Calculations on the etch step (*Si)Si(OH)3 + H2O(g) + NH3(g) → *SiH + NH3(g) + Si(OH)4(g) (H2O breaking the last Si-Si back bond, with NH3 as the proton's relay; once the site has reacted with 2 H2O) on slab of Si(110) whose top-layer atoms are each capped with one H (1.25 nm² slab model) with RPBE//r2SCAN+rVV10 (remark: not checked against measurements) yield a total adsorption energy of the two co-adsorbed reactants (negative for exothermic adsorption) of -0.49 eV.